Calculated properties

| crystal | case | functional | remark | result |
|---|---|---|---|---|
| an O vacancy near the interface of SiO2 on GaN(1-100) | 1.5 Å into the amorphous SiO2 from interface 1, at a site bonded to 2 Si | HISS | one site in one model; one charge is only metastable; the defect moves or rebonds away from this site; a nearby site is lower; a lower state of another sort isn't counted; the same calculation in HSE06 missed its lab check | transition level above valence band of GaN (+2/+1) 4.89 eV |
| V_N–2F complex near the interface of Si3N4 on the polar GaN faces | 1.4 Å into the GaN from interface 1, the Ga face, (0001), of GaN against Si3N4 | HSE06 | one site in one model; the defect moves or rebonds away from this site; this method missed its lab check | transition level above valence band of GaN (+1/-1) 3.06 eV |